First-principles data

Q: What does HSE06 give for monoclinic LaCO in C2/m, monoclinic?
A: The net magnetization is 0.00 μB/atom.

Task: estimate the r2SCAN+U result for triclinic CaMg14FeSi8O32 in P-1, triclinic (remark: the magnetic order is undecided).
Answer: net magnetization 0.07 μB/atom

Q: What does r2SCAN+rVV10 give for rhombohedral In2BiTe in R-3m, rhombohedral?
A: The net magnetization is 0.00 μB/atom.

Task: estimate the HSE06 result for monoclinic LiZnBO3 in Cc, monoclinic.
Answer: net magnetization 0.00 μB/atom

Task: estimate the r²SCAN result for cubic Y16TiRh15 in Fm-3m, cubic (remark: the magnetic order is undecided).
Answer: net magnetization 0.11 μB/atom

Q: What does r²SCAN give for monoclinic Zr2Ni6Cu in C2/m, monoclinic?
A: The net magnetization is 0.00 μB/atom.

Q: What does r2SCAN+rVV10 give for monoclinic Ag16Hg8MnSn7Se32 in Cm, monoclinic?
A: The net magnetization is 0.05 μB/atom.

Task: estimate the r²SCAN result for D022 TaPd3 in I4/mmm.
Answer: net magnetization 0.00 μB/atom

Q: What does r2SCANh give for monoclinic ordered Ba1.875Ca0.125SnO4 in Cm, monoclinic?
A: The net magnetization is 0.00 μB/atom.

Task: estimate the HSE06 result for trigonal NaTlNiF6 in P-31c, trigonal (remark: the magnetic order is undecided).
Answer: net magnetization 0.22 μB/atom

Q: What does r²SCAN give for tetragonal Fe31Pd32Sb in I4/mmm, tetragonal?
A: The net magnetization is 1.69 μB/atom.

Task: estimate the r²SCAN result for La6CoPd2 in P21/c (remark: the magnetic order is undecided).
Answer: net magnetization 0.12 μB/atom